## Cs2CdCl2F2 (space group I4/mmm)
SevenNet-l3i5 (machine-learned potential) results
remark: doubtful: the cell and its end members may not have kept one structure
mixing energy relative to Cs2CdCl4 and Cs2CdF4 in the I4/mmm structure: 73.52 meV per atom

## Cs2CdCl3F (space group I4mm, No. 107)
DFT-PBE results
remark: doubtful: the cell and its end members may not have kept one structure
mixing energy relative to Cs2CdCl4 and Cs2CdF4 in the I4/mmm structure: 43.91 meV per atom